Formula & Symmetry & Theory & Result \\
\hline
neptunium trisulfide & P2$_{1}$/m, #11 & r2SCAN+rVV10 & volume 23.7 Å³ per atom \\
C$_{16}$H$_{12}$O$_{3}$ & P2$_{1}$, #4 & r2SCAN+rVV10 & nearest neighbours (C–H) 1.08 Å; nearest neighbours (C–O) 1.23 Å; nearest neighbours (C–C) 1.38 Å \\
ZrPd$_{6}$Au$_{5}$ intermetallic & Cmmm, #65 & r²SCAN & elastic constant (C44) 72.0 GPa; elastic constant (C55) 76.2 GPa; elastic constant (C66) 52.9 GPa \\
Sr2ScRuO6 & #12 & r2SCAN shifted to the HSE06 gap & refractive index at 589 nm (nearly perpendicular to the bc plane) 2.47; refractive index at 589 nm (at 42° from c) 2.48; refractive index at 589 nm (at 41° from b) 2.55 \\